Calculated properties

[r2SCAN on HSE06 geometries] GaP, Vac_P-Zn_Ga, charge +1, spin 1/2, about C3v symmetry, nucleus: P with 4 Ga at 2.36 Å, 5.8 Å from the atom with the most spin, mean of 3 alike (remark: this charge is never the stable one; the isotropic part lacks core polarization): isotropic component of the phosphorus-31 hyperfine tensor = 15.9 MHz, dipolar ³¹P hyperfine coupling T (A∥ = A_iso + 2T) = 3.31 MHz